First-principles data

Sc4Ir3 (R-3m) by r2SCAN+D4 => density 9.75 g/cm³, energy above competing phases 24 meV/atom, states at Fermi level 0.59 per eV per atom
CaGdO2 (R-3m), (10-14) face by DFT (r2SCAN) => work function 2.91 eV
scheelite-type RbTcO4 by DFT (r2SCAN) => formation energy -1.85 eV per atom
Cu2MgSnTe4 (I-42m) by phonons at Γ and the response to a field (r2SCAN+rVV10) => static permittivity, as AMSET was given it 13.5, polar phonon's effective energy 24 meV
1T-HfTe2 (P-3m1) by r2SCAN+rVV10, for the best-conducting or the mean polarisation => photon energy at which transitions between bands give an ε2 of 1 for the best-conducting or the mean polarisation 0.86 eV
ScZrN2 (R-3m) by G0W0@r2SCAN => lifetime of electrons at 2 eV by G0W0 6.8 fs, inelastic mean free path of electrons at 2 eV by G0W0 5.3 nm, inelastic mean free path of electrons at 5 eV by G0W0 1.0 nm, lifetime of holes at 2 eV by G0W0 5.5 fs, inelastic mean free path of holes at 2 eV by G0W0 4.0 nm
Sc5Bi4Se (C2/m) by DFT (r2SCAN) => net magnetic moment 0.00 μB per atom
MgCd3Te4 (Amm2), (124) face by r2SCAN+rVV10 => surface energy 0.40 J/m²
SnS2 (P21/c) by HSE06, with r2SCAN's spin-orbit correction => calculated band gap in the photodiode 3.07 eV
Mg2TeSe (R3m) by HSE06+D3 => calculated least direct gap 2.75 eV, density 3.73 g/cm³, energy above competing phases 104 meV/atom
CaCu2Ga2 (I4/mmm) by DFT (r2SCAN) => net magnetic moment 0.00 μB per atom
BaMn2O(PO4)2 (C2) by a learned potential, Reuss's bound at 300 K, on a structure that the potential relaxed and DFT didn't => Reuss bulk modulus at 300 K by a learned potential 72.2 GPa